First-principles data

## Li$_{3}$BaYMg$_{2}$Sb$_{4}$ (11-20) surface (P3m1, No. 156)
r2SCAN results
surface energy: 0.6 J/m²

## Bi$_{2}$WO$_{6}$ (Aea2, No. 41)
HSE06 results
static dielectric constant: 39
measured: Bi2WO6 (russellite, Pca21): static permittivity = 60 (298 K)

## orthorhombic MnAl$_{6}$
r2SCAN results
largest atomic moment: 1.63 μB
magnetisation: 0.00 T
size of the spin polarisation at Fermi level: 0.00 %

## Na$_{2}$SrS$_{2}$ (0001) surface (P-3m1, No. 164)
r2SCAN results
ionization energy: 3.7 eV